interface of InAs0.5P0.5 with InAs, coherently strained to (001)-oriented InAs0.75P0.25; HSE06 + spin-orbit coupling; CBO (InAs relative to InAs0.5P0.5): -0.235 eV; VBO (InAs0.5P0.5 relative to InAs): -0.197 eV; computed energy gap of InAs0.5P0.5: 0.740 eV; computed energy gap of InAs: 0.308 eV
Fm-3m Co2MnSn(100) on Fm-3m TiN(100); r²SCAN+rVV10; work of separation: 4.49 J/m²; shortest interatomic distance across the interface: 1.88 angstrom; contact potential difference (CPD): 1.49 eV
film of TaO2 (101) on Mg4Nb2O9 (0001), fit 2; r²SCAN+rVV10 with HSE06 band edges (remark: this method failed a lab check: a barrier's change between two metals on one substrate); electron barrier height: 0.379 eV; hole barrier height: 4.87 eV
Ag (001)/olivine-type BeAl2O4 (101); r²SCAN+rVV10 with HSE06 band edges; electron barrier height: 4.62 eV